Computed values

r2SCAN meta-GGA gives an In atom (bonded to 5 O; 2.75 Å from the defect) at interstitial H (charge +1; as a hydroxyl; nearest metals Zn at 2.4 Å, Zn at 2.5 Å, Zn at 2.6 Å, In at 2.7 Å and Zn at 3.0 Å) in amorphous indium-zinc oxide (1:2 In:Zn) (remark: not checked against measurements; a learned potential made the glass; without the cell's charged background, about 0.2 eV higher per unit of positive charge; with the core hole its sign may differ) a ΔEB(In 1s, initial state) with respect to the pristine-film In average of 0.06 eV and an initial-state chemical shift of the In 1s XPS binding energy from the same atom's defect-free value of 0.12 eV.
r2SCAN meta-GGA predicts that rock salt AlN with Ga on 4.17% of the cation sites and Y on 4.17% of the cation sites (stress-free, one quasi-random Al44Ga2Y2N48 cell) (remark: the same calculation in HSE06 missed its lab check) has a calculated band gap Eg (counting any defect levels) of 4.41 eV.
r2SCAN meta-GGA predicts that C_O + H near the interface of amorphous HfO2 on amorphous In2O3 (2.3 Å into the amorphous In2O3 from interface 1) (remark: one site in one model; shallow levels aren't counted; the passivant doesn't stay bonded at the defect; includes a wider rearrangement of the stack; its depth differs with its charge) has a stable charge q between the valence and conduction band edges of a-In2O3 of 7 e.
ωB97M-V/C-PCM//B3LYP-D4 gives aqueous-phase Ge–F bond cleavage in [GeF4-F]⁻ by H2O with assistance from HF (3 further explicit waters, etchant at 1 mol/L, associative path) (remark: this method missed its lab check) an activation free energy at 25 °C (largest rise from the reactants or any earlier minimum, on or off the pathway) of 64.8 kJ/mol and a log10(k_Eyring/s⁻¹) per bond at 25 °C with 1 mol/L etchant of 1.4.
r2SCAN+rVV10 predicts that a slab model of the tetragonal Hf0.5Zr0.5O2 (101) surface (P42/nmc, free-standing, 5 cation layers) (indexed on a 3.6 × 3.6 × 5.2 Å cell, Hf and Zr in alternate planes, with 3 HCl taken up on each face per 45 Å² cell) (remark: not checked against measurements; it may have no barrier to the lower form; only metastable) has a surface stress fxx (x along the 7.16 Å cell edge, tensile > 0) of -1.92 N/m, a surface stress ⊥ 7.16 Å cell edge (+ tensile, − compressive) of 0.44 N/m and a magnitude of the surface stress fxy (x along the 7.16 Å cell edge) of 0.12 N/m.
ωB97M-V/SMD//B3LYP-D4 gives the aqueous-phase hydrolysis of the Al-N linkage by H3O⁺ in the AlCl2(H2O)-NHAl(OH)2(H2O) cluster representing AlN (3 further explicit waters, etchant at 1 mol/L, hydrolysis) (remark: this method missed its lab check; the metal has fewer neighbors than in many solids, so may react far more easily than its film; the metal may hold too few waters; ωB97M-V's barriers on metals are below measured ones; forms with a further bridge, which can be much lower, were left out) a gas-phase electronic contribution to ΔG‡ at 25 °C of 132.0 kJ/mol, a contribution of implicit solvation to the free energy of activation at 25 °C of -80.5 kJ/mol, a ZPE contribution to ΔG‡ at 25 °C of -9.3 kJ/mol, a thermal enthalpy correction to ΔG‡ (excluding ZPE) at 25 °C of 2.0 kJ/mol and a −TΔ‡S (25 °C) of -3.8 kJ/mol.
harmonic transition-state theory on r2SCAN+rVV10//rev-vdW-DF2 predicts that the reaction CH3CH2OH* → CH3CHOH* + H* on Mo(110) precovered with 2.7 CH2CHCH2 per nm² (1.12 nm² cell) (remark: the same calculation in rev-vdW-DF2 missed its lab check on clean surfaces' barriers) has a log10 of the rate constant of the forward reaction in s⁻¹ at 200 °C of 7.0, a log10 of the rate constant of the forward reaction in s⁻¹ at 300 °C of 8.0, a log10 of the rate constant of the forward reaction in s⁻¹ at 400 °C of 8.7 and a log10 kb (s⁻¹ per site, unit coverages) at 300 °C of 3.7.
PBE0-D3(BJ)//ωB97X-D3(BJ) predicts that the gas-phase dissociative ionization e⁻ + CrO2(OH)(OiPr) → CrO(OH)(OiPr)⁺ + O + 2 e⁻ (remark: not checked against measurements; the double hybrid and the other functionals disagree) has a thermodynamic threshold (T = 0 K) of 12.71 eV.
harmonic transition-state theory on RPBE//rev-vdW-DF2 gives SiHCl3* → SiHCl2* + Cl* on tetragonal MoSi2(112), Si-terminated, 1.8 C6H6 nm⁻² precoverage (1.65 nm² cell) (remark: an adsorbed state may be short-lived; a lower path may have been missed; the saddle is mainly another motion than the bond's breaking) a log10 kb (s⁻¹ per site, unit coverages) at 300 °C of 0.2.
r2SCAN-D4//ωB97X-D3(BJ) gives the gas-phase dissociative ionization e⁻ + CrO2H(NMe2) → CrO2H + NMe2⁺ (rearranged) + 2 e⁻ (remark: not checked against measurements; the double hybrid and the other functionals disagree) a thermodynamic threshold (T = 0 K) of 9.44 eV.
LAK on r2SCAN geometries predicts that an O atom (bonded to 1 In, 1 Ga and 1 Zn; 2.84 Å from the defect) at an O vacancy with one H 2.5 Å away (charge -1; as H on metal; the missing O was bonded to 1 In and 2 Zn; the metals nearest to the vacant site are Zn at 1.2 Å, In at 1.9 Å, Zn at 2.8 Å, Ga at 3.1 Å and Ga at 3.4 Å) in low-density a-InGaZnO4 model with ρ = 5.24 g·cm⁻³ (remark: such values missed their lab check; a learned potential made the glass; metals trap two of the electrons, and in HSE06 such forms are almost never as stable as charge +1) has a ¹⁷O QCC (C_Q) of 4.50 MHz.
rev-vdW-DF2 predicts that a single Nb atom adsorbed on monolayer 1T-HfS2 (remark: the same calculation in r2SCAN+rVV10 missed its lab check on barriers) has an Ed (hopping, easiest direction) of 1.298 eV.
HSE06 hybrid DFT predicts that interstitial H near the interface of non-crystalline SiO2 on β-Ga2O3(-201) (5.9 Å into the amorphous SiO2 from interface 2, bonded to 1 O at charge +1, bonded to 1 Si at charge -1) (remark: one site in one model; shallow levels aren't counted; includes a wider rearrangement of the stack; its depth differs with its charge) has a stable charge with the Fermi level at the VBM of β-Ga2O3 of 1 e and a stable charge state q for EF at conduction-band minimum of β-Ga2O3 of -1 e.
optB88-vdW//rev-vdW-DF2 predicts that H loss from adsorbed SiH3Cl to give SiH2Cl* and H* on the Co/Si termination of CoSi(100) after preadsorption of 4.3 PF3/nm² (1.17 nm² cell) (remark: the same calculation in rev-vdW-DF2 missed its lab check on clean surfaces' barriers) has an Ea of the reverse step, with the products adsorbed apart as the reference of 0.21 eV, an Ea,app (from the gas-phase reactant) of -0.95 eV and a transition-state destabilization relative to the clean surface, both energies referenced to the gas (positive = less stable) of 0.17 eV.
r2SCAN+rVV10 predicts that rock-salt SrO with 2 Mg for Sr in 16 formula units (one quasi-random cell, stress-free, space group Cm) (remark: not checked against measurements) has a normalized projection of the VBM onto O atoms of 0.94, a normalized projection of the VBM onto Sr atoms of 0.06 and a normalized projection of the CBM onto Sr atoms of 0.97.
PW6B95-D3(BJ)//ωB97X-D3(BJ) predicts that the gas-phase protolysis GeH2I2 + HI → GeHI3 + H2 (remark: the same calculation in ωB97M-V missed its lab check on activation energies) has an activation enthalpy at 298 K relative to the separated reactants on the singlet surface of 150.4 kJ/mol.
DFT (PBEsol) gives antipolar orthorhombic (Pbca) HfO2 with La on 12.5% of the cation sites and compensating vacancies on 3.12% of the O sites, with the dopants filling adjacent cation planes in turn, normal to the polar phase's a axis (stress-free, Hf28La4O62 cell) (remark: not checked against measurements) a shortest pseudocubic lattice parameter of 5.059 Å, an intermediate axis length of the pseudocubic unit cell of 5.121 Å and a largest of the three pseudocubic cell lengths of 5.292 Å.
ωB97X-D3(BJ) gives gaseous LaCl2(OSiMe3) (name: dichloro(trimethylsiloxo)lanthanum) a zero point energy (ZPE) of 3.189 eV.
HSE06 hybrid DFT gives N_{As} in ordered AlSb0.75As0.25 in P-43m (an ordered alloy, with the pure elements as reservoirs) (remark: not checked against measurements) a defect formation energy E^f for a mid-gap Fermi level of 1.12 eV, a preferred defect charge q with the electron chemical potential at mid-gap of 0.00 e and a charge-state 0 formation energy (EF at the VB maximum) of 1.12 eV.
rev-vdW-DF2 predicts that the band of the antisymmetric deformation of CH3 bonded to N (mixed with the antisymmetric deformation of CH3 bonded to Si; the 2nd highest in wavenumber of 3 such; 2 modes per cell) at the reacting site after the step SiMe3(NMe2) → SiMe3* + NMe2* on Ru(0001), with a quarter layer of O in hcp hollows (2×2) (1.0 nm² cell) (remark: such values missed their lab check in r2SCAN+rVV10; the product may have lower forms) has an intensity-weighted mean harmonic frequency of 1423 cm-1.
HSE06 hybrid DFT gives the Ga_{Al}–Ga_{Al} complex in corundum (aluminum(III) oxide) (charge +1, spin 1/2, about C1 symmetry, nucleus: Al with 6 O at 1.85 to 1.97 Å, 3.31 Å from the atom with the most spin) a Voronoi spin population of the atom of -0.001 electrons, a s-orbital spin population in the atom's PAW sphere of -0.001 electrons and a p contribution to the site's PAW-sphere spin magnetisation of -0.001 electrons.
HSE06 hybrid DFT gives vanadium (V, which isn't a vacancy) on Mg's site in MgO in Fm-3m (charge 0, spin 3/2, about Oh symmetry) an integrated spin density summed over all Mg sites of 0.04 electrons, an integrated spin density summed over all O sites of 0.28 electrons and an integrated spin density summed over all V sites of 2.67 electrons.
DD-PBE0 on HSE06 geometries gives the B_{Si}–Cl_{C} complex in 4H-carborundum (4H polytype, charge +1, spin 1/2, on the hexagonal site of C and the quasi-cubic site of Si, about C1 symmetry, nucleus: Si with 4 C at 1.89 to 1.90 Å and 1 Si at 2.64 Å, 2.64 Å from the atom with the most spin) a Voronoi spin population of the atom of 0.052 electrons.
PBEsol on r2SCAN geometries predicts that interstitial Be diffusion in iridium(IV) oxide in P4_2/mnm (remark: not checked against measurements) has an Em along [001] of 0.93 eV, a migration barrier in all three dimensions of 2.27 eV and a solution energy at the highest saddle point, relative to bulk Be of -0.60 eV.